DFT results

## tantalum iron phosphide (TaFe$_6$P$_4$) (#187)
DFT-r2SCAN results
largest atomic moment: 2.06 μB
magnetisation: 0.00 T
size of the spin polarisation at Fermi level: 0.00 %

## Sc4InN5 (R-3m)
DFT-r2SCAN results
energy of formation: -1.71 eV per atom

## CoSb2O4 (P42/mbc)
DFT-HSE06 results
theoretical least direct gap: 2.93 eV
density: 5.56 g/cm³

## FeGaInN4Y (P1)
DFT-r2SCAN results
largest atomic moment: 3.42 μB
magnetisation: 0.00 T
size of the spin polarisation at Fermi level: 0.00 %
lead of parallel spins over the best other order: -442 meV per magnetic atom

## K6PbMgSc4S12 (P2/m), (131) surface
DFT-r2SCAN results
ionization potential: 4.94 eV

## ScPS4 (P21/c)
DFT-r2SCAN results
density: 2.15 g/cm³
energy above competing phases: 13 meV/atom
cohesive energy: 4.28 eV/atom

## NiWSiO$_6$ (#9)
r²SCAN+U results
largest atomic moment: 1.71 μB
magnetisation: 0.00 T
lead of parallel spins over the best other order: -1 meV per magnetic atom

## PtVO2 (Cmc21)
r²SCAN+U results
volume: 11.7 Å³ per atom

## nickel aluminum silicide (Ni$_3$AlSi$_2$) (#191), (30$\bar{3}$1)-oriented surface, without spin polarization
DFT-r2SCAN results
work function: 4.91 eV

## tantalum cobalt arsenide (TaCoAs$_2$) (#62)
DFT-PBEsol results
density: 10.28 g/cm³
energy above competing phases: 209 meV/atom
states at Fermi level: 0.54 per eV per atom

## VPO$_5$ (#59), without spin polarization
DFT-r2SCAN results
energy of formation: -2.25 eV per atom
experiment: VPO5 (phase not stated): formation enthalpy -1658.5 kJ/mol (298 K)

## mercury selenide (HgSe) (#62), (010)-oriented surface
r²SCAN+rVV10 results
ionization potential: 6.03 eV
experiment: HgSe (F-43m): ionisation energy 5.8 eV (photoelectric threshold)

## silver copper oxide (Ag$_2$Cu$_2$O$_3$) (#141)
DFT-HSE06 results
theoretical least direct gap: 2.34 eV
density: 6.91 g/cm³
energy above competing phases: 8 meV/atom
experiment: Ag2Cu2O3 (I41/amd): optical gap 2.2 eV (direct, RF magnetron sputtered film)

## AsTeF (P2)
r²SCAN+rVV10 results
volume: 22.7 Å³ per atom

## Fe-Ni-Bi compound FeNi$_2$Bi (#38)
r²SCAN+rVV10 results
volume: 16.6 Å³ per atom

## sodium mercury telluride (Na$_2$HgTe$_2$) (#122), (110)-oriented surface
r²SCAN+rVV10 results
surface energy: 0.28 J/m²